Computed values

Crystal & Space group & System & Functional & net magnetic moment μ [μB per atom] \\
\hline
La2FeAlO6 & R-3 & +3% biaxial strain in the (0001) plane, other dimensions held & vdW-DF-cx & 0.5 \\
MnCoPdPt & Pmm2 & on the lattice of MnCoPdNi & LDA & 1.3 \\